a-InGaZnO (In:Ga:Zn = 1:2:1), O atom (bonded to 1 Ga and 2 Zn; 2.77 Å from the defect) at an O vacancy (charge 0; the missing O was bonded to 1 In, 1 Ga and 1 Zn; nearest metals Ga at 1.7 Å, Zn at 1.7 Å, In at 2.9 Å, Ga at 3.1 Å and Ga at 3.2 Å); LAK on r²SCAN geometries (remark: such values missed their lab check; a learned potential made the glass; includes a lasting rearrangement of the glass); C_Q(¹⁷O): 4.25 MHz
reaction Ti(N(CH3)2)2Cl2* → Ti(N(CH3)2)2Cl* + Cl* on Al-terminated Al3Ti(110) precovered with 8.6 C per nm², simulation cell of 1.4 nm² in the surface plane; harmonic transition-state theory on rev-vdW-DF2 (remark: this method missed its lab check on clean surfaces' barriers; the surface itself rearranges; the layer rearranges into a higher form than its reference, and a lower one may exist; an adsorbed state may be short-lived; the layer rearranges into a lower form than its reference; the layer has a lower arrangement that the search missed; the barrier may be too high, as the path starts above the reactants' lowest state; counts from the reactant's rearranged layer; may include a further rebuilding of the surface; the barrier may be too low, as DFT didn't follow the whole path); log10 of the reverse rate constant in s⁻¹ at 300 °C, per site at unit coverages: 1.1
Ge(100)-(2×1), with one SH and one H on each dimer, and every SH on the same side of the row, band of the Ge-H stretch of GeH bonded to three Ge (4 modes per cell) at the reacting site after the step S-H* + HfCl4 → S-HfCl3* + HCl, 1.3 nm² cell; rev-vdW-DF2 (remark: not checked against measurements; the product may have lower forms); IR intensity per cell with the field normal to the surface: 21 km/mol
a free-standing (101) film of 8 cation layers cut from polar orthorhombic (Pca21) HfO2, polar axis c, with 1 × (O replaced by NH) on each face per 36 Å² cell; HSE06 on r²SCAN+rVV10 geometries (remark: not checked against measurements; includes the effect of the field from its faces' net charge; the bare film is only metastable; it may have no barrier to the lower form; only metastable); reaction energy relative to the bare film per O replaced by NH, with NH3 consumed and H2O released (negative if favorable): 0.876 eV
monoclinic gallium(III) oxide, nearest-neighbor V_{O}–Zn_{Ga} pair, q = +1, sites: O (3 Ga at 1.84–1.94 Å) and Ga (4 O at 1.84–1.87 Å); r2SCAN; q_Bader(O) averaged over 2 atoms 4.9 Å from the defect center: -1.31 e
GB diffusion of Cl in fcc Cu, Σ9 (114)[1-10] symmetric tilt boundary; RPBE (remark: the same calculation in r2SCAN missed its lab check; may depend on the cell's width); activation energy in the easiest direction minus the bulk value: -0.31 eV; Q_gb − Q_v + E_seg (minimum over directions, E_seg < 0 for segregation): -0.80 eV
wurtzite aluminum nitride in P6_3mc, nearest-neighbor Be_{Al}–B_{Al} pair, defect charge of -1; r2SCAN; Bader charge on a single N atom at 3.2 Å from the defect centre: -2.39 e; Bader charge on a single Al atom at 3.3 Å from the defect centre: 2.39 e; q_Bader(Al) averaged over 2 atoms 3.4 Å from the defect center: 2.40 e; q_Bader(N) averaged over 2 atoms 3.5 Å from the defect center: -2.40 e; Bader charge on a single Al atom at 4.0 Å from the defect centre: 2.39 e
orthorhombic hafnium disilicide in Cmcm, free-standing [001] NW (diameter 0.82 nm), periodic Hf4Si8 cell of 12 atoms, current parallel to the wire at 300 K, weighted by atomic-sphere projections; r2SCAN (remark: magnetic here, unlike the bulk, perhaps spuriously; functionals differ widely on its moments; another spin state competes); ballistic conductance projected onto the under-coordinated atoms, normalised to the total: 87.0 %
wurtzite AlN (0001) slab model (space group P63mc, 7 cation layers, no substrate), 2×2 cell (33 Å²), OH⁻ on the +P face and H⁺ on the −P face, 3 each, 1 Sc-for-Al substitution(s) in the middle layers; r²SCAN on r²SCAN+rVV10 geometries (remark: not checked against measurements; sensitive to the arrangement of H; its sign can depend on which middle layer the dopants took); Δ[E_vac(+P face) − E_vac(−P face)] on doping: -0.07 eV
BaF2(111) slab, reaction Ba* + 2 F* + 2 Si(CH3)3(OCH3)(g) → Ba vacancy + Ba(OCH3)2(g) + 2 SiF(CH3)3(g) at a top Ba atom (originally bonded to 7 F), lateral cell area of 1.48 nm²; r²SCAN+rVV10 (remark: this method missed its lab check on which materials etch); overall reaction energy per removed atom: 6.42 eV
amorphous SiO2 capped with amorphous Al2O3, O atom (bonded to 1 Si at 1.68 Å and 2 Al at 1.89 to 1.97 Å; 2.3 Å from the defect's centre; 0.6 Å into the amorphous SiO2 from the interface) at an O vacancy with added H (charge -1; 1.4 Å into the amorphous Al2O3 from the interface) in a stack; HSE06 (remark: one small model of the interface; includes a wider rearrangement of the stack); oxygen partial atomic charge (IAO scheme, ground state): -0.88 e
the gas-phase dissociative ionization e⁻ + CrO2H(NMe2) → CrO2(NMe2) + H⁺ + 2 e⁻; ωB97M-V//ωB97X-D3(BJ) (remark: not checked against measurements; unsure, as CCSD(T) disagrees; the double hybrid and the other functionals disagree); 0 K thermochemical threshold energy: 15.69 eV
third intermediate in the aqueous cleavage of the Si-N bond of Si(NHSiH3)2F-NHSiH3 (a cluster model of silicon nitride) by water (helped by acetic acid), 3 further explicit waters, etchant at 1 mol/L, associative path; at this point: adduct; ωB97M-V/SMD//B3LYP-D4; Wiberg bond index of the Si–N bond to the leaving group: 0.41; IAO partial charge of the central Si: 1.78 e; leaving-nitrogen IAO charge: -0.94 e; Si-O Wiberg bond order (new bond): 0.67
a single Mn adatom at a B step (with a triangular microfacet) of Rh(111); transition-state theory on RPBE with PBEsol's prefactor (remark: the same calculation in r2SCAN+rVV10 missed its lab check on barriers); per-path rate constant for hopping along the foot of the step at 25 °C: 1e+07 s⁻¹; per-path rate constant for hopping along the foot of the step at 100 °C: 1.2e+08 s⁻¹; per-path rate constant for hopping along the foot of the step at 250 °C: 2e+09 s⁻¹; per-path rate constant for hopping along the foot of the step at 400 °C: 9.8e+09 s⁻¹
amorphous In-Ga oxide (In:Ga = 1:2), O atom (bonded to 1 In and 2 Ga; 3.76 Å from the defect) at an O vacancy (charge 0; the missing O was bonded to 1 In and 2 Ga; nearest metals Ga at 1.7 Å, In at 1.8 Å, Ga at 2.4 Å, Ga at 3.4 Å and Ga at 3.4 Å); LAK on r²SCAN geometries (remark: such values missed their lab check; a learned potential made the glass; it may ionize in a larger cell); C_Q(¹⁷O): 4.95 MHz
a-InGaZnO (In:Ga:Zn = 2:1:1), O atom (bonded to 2 In and 1 Zn; to 3 In and 1 Zn without the defect; 2.74 Å from the defect) at an O vacancy holding one H (charge -1; as H on metal; the missing O was bonded to 3 In and 1 Zn; nearest metals Zn at 1.7 Å, In at 1.9 Å, In at 2.0 Å, In at 2.4 Å and Ga at 3.7 Å); HSE06 on r²SCAN geometries (remark: such values missed their lab check; a learned potential made the glass; it may ionize in a larger cell; metals trap two of the electrons, and in HSE06 such forms are almost never as stable as charge +1); C_Q(¹⁷O): 5.12 MHz
an In vacancy near the interface of pseudomorphic In0.5Ga0.5As on InP(001), 8.1 Å into the In0.5Ga0.5As from interface 1, at a site bonded to 4 As; HSE06 (remark: one site in one model; one charge is only metastable; the defect moves or rebonds away from this site; not converged with the cell's size; this method missed its lab check); defect transition level above the valence band of In0.5Ga0.5As for charge +1 → 0, without lattice relaxation after the transition: 1.04 eV; relaxation energy after the vertical transition from charge +1 to 0: 0.25 eV; defect transition level above the valence band of In0.5Ga0.5As for charge 0 → +1, without lattice relaxation after the transition: 0.32 eV; relaxation energy after the vertical transition from charge 0 to +1: 0.47 eV; offset ΔQ of the potential energy minima in the configuration coordinate diagram, +1/0: 7.7 amu^½ Å
CHCCHCC adsorbed on Al/Co-terminated CoAl(110) precovered with 5.5 AlCl per nm², 0.91 nm² cell; optB88-vdW//rev-vdW-DF2 (remark: the same calculation in rev-vdW-DF2 missed its lab check on clean surfaces; an adsorbed state may be short-lived); E_f (vs. CH4(g), H2(g)): 7.45 eV; change in adsorption energy relative to the clean surface (positive = weaker binding): 1.35 eV
Cl_O in a-InGaZnO4, O site originally coordinated by Ga (1.83 Å) and two Zn (1.93 and 1.96 Å); HSE06 (relaxed in HSE06) (remark: a learned potential made the glass; not checked against measurements; one site in one model; includes a lasting rearrangement of the glass); energy of the oxygen vacancy filling reaction with half a molecule of Cl2 (defect charge 0 unfilled and +1 filled, Fermi level at the conduction band minimum, negative if favoured): -3.16 eV; energy of the oxygen vacancy filling reaction with half a molecule of Cl2 (defect charge +2 unfilled and +1 filled, Fermi level at the conduction band minimum, negative if favoured): -2.65 eV
bixbyite Y2O3(111) with a bridging hydroxyl coverage of 3.1 OH/nm², reaction O-H* + Y(MeCp)3 → O-Y(MeCp)2* + MeCpH (first ligand exchange), 1.94 nm² slab cell; HSE06-D3(BJ)//r²SCAN+rVV10 (remark: not checked against measurements); adsorption energy before reaction (negative if bound): -1.92 eV; overall reaction energy, from separated reactants to separated products: -0.37 eV; reaction energy at the most stable site found, from separated reactants to separated products: -1.30 eV; product-complex energy relative to the separated reactants (products adsorbed, not yet desorbed): -1.39 eV; product desorption energy: 1.02 eV
third transition state in the aqueous cleavage of the Si-O bond of Si(NH2)3-OSiH3 (a cluster model of silicon oxynitride) by water (helped by NH3), 3 further explicit waters, etchant at 1 mol/L, associative path; at this point: Si-O breaks; ωB97M-V/SMD//B3LYP-D4; Wiberg bond index of the Si–O bond to the leaving group: 0.17; IAO partial charge of the central Si: 1.78 e; leaving-oxygen IAO charge: -1.04 e
reaction Ir(MeCp)(cod)* → Ir(cyclo[C(CH2)CHCHCHCH])(cod)* + H* on Ir(111) precovered with 5.6 NH per nm², 1.61 nm² cell, cod: 1,5-cyclooctadiene; rev-vdW-DF2 (remark: this method missed its lab check on clean surfaces' barriers; the layer has a lower arrangement that the search missed; the barrier may be too high, as the path starts above the reactants' lowest state; the search may have missed a lower arrangement of the layer; any barrier to entering the layer is left out); TS energy vs. gas-phase reactant: 0.18 eV
alpha-Al2O3 in R-3c, Ca on Al's site next to La on Al's site, charge 0, spin 1/2, about C1 symmetry, nucleus: Ca with 6 O at 2.03 to 2.47 Å, part of the defect, 2.47 Å from the atom with the most spin; r²SCAN on HSE06 geometries; ⁴³Ca quadrupolar coupling constant C_Q: -6.04 MHz; N↑ − N↓ in the atom's Voronoi cell: -0.004 electrons
diamond cubic Si in Fd-3m, Pt on Si's site next to interstitial Li, net spin 0 μB at charge +1 and 1 μB at charge 0; DD-r²SCAN (remark: the spin is unsure; such values missed their lab check); vertical emission energy for radiative capture of an electron by the defect in charge state +1: 0.58 eV; optical ionization energy (vertical) for electron detrapping from charge 0: 0.77 eV; vertical emission energy for recombination of a valence band hole with the defect in charge state 0: 0.38 eV; vertical absorption energy for exciting a valence band electron to the defect at charge +1: 0.57 eV